Simulation summary

PBEsol run on AsN₂PTa₄ in P6̄m2, no. 187, on the lattice of V4N2PAs finished: density of states within about 0.2 eV of the Fermi energy = 0.446 states/eV per atom
r2SCAN+D3(BJ) run on intermetallic Ta₂Pd in P4/nmm, no. 129, +2.25% shear strain between [001] and [100] finished: density of states within about 0.2 eV of the Fermi energy = 0.771 states/eV per atom, E(ε) − E(0) = 2.488 meV per atom, shear stress σ_s = 2.133 GPa
HSE06 run on intermetallic Ba₂Au in Amm2, no. 38 finished: density of states within about 0.2 eV of the Fermi energy = 0.720 states/eV per atom, Fermi-surface average of v_F = 4.198 10⁵ m/s
PBEsol run on hafnium germanide Hf₃Ge in Pm3̄m, no. 221 finished: density of states within about 0.2 eV of the Fermi energy = 0.881 states/eV per atom, Fermi-surface average of v_F = 3.771 10⁵ m/s, ħω_p (directional average) = 4.616 eV, mean ρ_0 × λ over crystal directions = 11.20 10⁻¹⁶ Ω m²
WC run on zirconium nickel silicide ZrNi₂Si₂ in I4/mmm, no. 139 finished: density of states within about 0.2 eV of the Fermi energy = 0.588 states/eV per atom
HSE06 run on intermetallic CaPdAl in P4/nmm, no. 129 finished: density of states within about 0.2 eV of the Fermi energy = 0.484 states/eV per atom
vdW-DF-cx run on Pd2InSn in P4/mmm finished: density of states within about 0.2 eV of the Fermi energy = 0.321 states/eV per atom
r²SCAN run on AlAs₂In₂N in Imm2, no. 44 finished: density of states within about 0.2 eV of the Fermi energy = 0.051 states/eV per atom
HSE06 run on hafnium zirconium nitride HfZrN in Cmmm, no. 65 finished: density of states within about 0.2 eV of the Fermi energy = 0.332 states/eV per atom
MS1 run on intermetallic MnPb in P2₁3, no. 198 finished: density of states within about 0.2 eV of the Fermi energy = 0.607 states/eV per atom, electron spin polarization in an energy window around E_F = -42.31 %, maximum spin magnetic moment on a single atom = 4.076 μ_B
HSE06+D3(BJ) run on 1T-NbSe₂, at 8 GPa finished: density of states within about 0.2 eV of the Fermi energy = 0.389 states/eV per atom, Fermi-surface average of v_F = 7.006 10⁵ m/s
PBEsol run on La2AsS in P4/mmm finished: density of states within about 0.2 eV of the Fermi energy = 0.383 states/eV per atom, Fermi-surface average of v_F = 6.558 10⁵ m/s, shear modulus (VRH average) = 44.96 GPa, Hill-averaged Young's modulus = 113.6 GPa, elastic stiffness c11 = 136.4 GPa, elastic stiffness c12 = 80.60 GPa
LDA run on hexagonal NNi₃ finished: density of states within about 0.2 eV of the Fermi energy = 0.597 states/eV per atom
PBEsol run on YHf2B6 in P6/mmm finished: density of states within about 0.2 eV of the Fermi energy = 0.153 states/eV per atom, shear modulus (VRH average) = 226.9 GPa, Hill-averaged Young's modulus = 513.4 GPa, elastic stiffness c11 = 549.0 GPa, elastic stiffness c12 = 51.35 GPa, elastic stiffness c13 = 114.6 GPa
optB86b-vdW run on Ge₂PV₆ in P6̄2m, no. 189 finished: density of states within about 0.2 eV of the Fermi energy = 1.054 states/eV per atom
HSE12 run on CMo₂Si in P6₃/mmc, no. 194, on the lattice of Ti2CSi finished: density of states within about 0.2 eV of the Fermi energy = 0.446 states/eV per atom